Calculated properties

| Formula | Symmetry | Case | Theory | Remark | Result |
|---|---|---|---|---|---|
| hexagonal gallium nitride | - | Sr incorporated on the Ga sublattice | r2SCAN meta-GGA | - | Bader charge of the Sr atom in charge state +1 1.47 e; Bader charge of the Sr atom in charge state -1 1.41 e |
| monoclinic zirconia | P2$_1$/c | Sr incorporated on the Zr sublattice | r2SCAN meta-GGA | - | Bader charge of the Sr atom in charge state 0 1.58 e; Bader charge of the Sr atom in charge state -2 1.57 e |
| zinc blende indium arsenide | - | Sr incorporated on the In sublattice | r²SCAN+rVV10 | - | Bader charge of the Sr atom in charge state 0 1.42 e; Bader charge of the Sr atom in charge state -1 1.42 e |
| GeSi$_3$ | P-4m2 | Sr incorporated on the Ge sublattice, ordered phase of the alloy | r2SCAN meta-GGA | may be far off, from a poor partition | Bader charge of the Sr atom in charge state 0 1.35 e; Bader charge of the Sr atom in charge state -1 1.36 e; Bader charge of the Sr atom in charge state -2 1.36 e |